Computed values

Q: What does DFT (LDA) give for KHF2 (I4/mcm)?
A: The minimum optical phonon frequency ω_min at the Γ point (imaginary modes negative) is 102.3 cm-1, the ⟨ε∞⟩ is 2.027, the direction-averaged n(0) is 1.424 and the optical birefringence (extraordinary minus ordinary) is -0.021.
In experiments on it, the refractive index is 1.354 (single crystal, at 589 nm, in the basal plane).